DFT results

[LAK] trigonal Ga2Cu2S3Te in #156: D(E) averaged from about 0.2 eV below to about 0.2 eV above E_F = 0.203 states/eV per atom
[DFT-HSE06] cubic Laves phase Cr2Nb, -1.2% uniaxial strain parallel to [110]: D(E) averaged from about 0.2 eV below to about 0.2 eV above E_F = 0.574 states/eV per atom, elastic strain energy = 1.076 meV per atom, applied uniaxial stress (σ > 0 for tension) = -2.019 GPa
[BEEF-vdW] rhombohedral PtMgPb3Te5 in #160: D(E) averaged from about 0.2 eV below to about 0.2 eV above E_F = 0.390 states/eV per atom
[LDA (VWN)] TiNiCu2 in P4/nmm: D(E) averaged from about 0.2 eV below to about 0.2 eV above E_F = 0.514 states/eV per atom
[HSEsol+SOC] trigonal Zn2Ni2WTi in #164: D(E) averaged from about 0.2 eV below to about 0.2 eV above E_F = 0.240 states/eV per atom
[DFT-r2SCAN] cubic Ag3CrSe4 in #215: D(E) averaged from about 0.2 eV below to about 0.2 eV above E_F = 0.544 states/eV per atom, electron spin polarization in an energy window around E_F = 46.24 %, largest on-site spin moment = 2.139 μB
[TASK] orthorhombic VTi2Si3 in #38, (100) plane strained biaxially by +0.8%: D(E) averaged from about 0.2 eV below to about 0.2 eV above E_F = 0.518 states/eV per atom
[MS0] hexagonal ordered Sn0.5Ge0.5 in #187, -1.5% uniaxial strain parallel to [0001]: D(E) averaged from about 0.2 eV below to about 0.2 eV above E_F = 0.035 states/eV per atom